Computed values

crystal; symmetry; case; functional; calculated band gap [eV]
ZnLaSi (11-20) surface; P63/mmc, no. 194; 6.3 Å film; GGA-PBEsol; 0.00
SnAgAu4 (010) surface; C2/m, no. 12; 13.2 Å film; r²SCAN; 0.00
UO2F2; R-3m, no. 166; -; HSE06+D3(BJ); 4.99
BeZnTe2; Pna21; (010) surface, 4.1 Å film; HSE12; 3.81
Ba3Au; -; (11-20) film, about 14 Å thick, with Ag for the outermost Au; HSE; 0.00
ordered In0.5Ga0.5S; I4/mcm, no. 140; -; MN15-L; 0.00
Ga2Zn2Ag7 (010) surface; Imm2, no. 44; 11.7 Å film; HSE; 0.00
Zn5Pd6Fe (100) surface; C2/m, no. 12; 19.6 Å film; HSE; 0.00
TaMoS3Se; Pmc21; -; r²SCAN; 0.00
MoW4Nb (010) surface; Cmm2, no. 35; 13.4 Å film; HISS; 0.00
Cu6Au5Ni; Cmmm, no. 65; -; r²SCAN+rVV10; 0.00
Au3Cu7; C2/m; (100) surface, 6.6 Å film; HSEsol; 0.00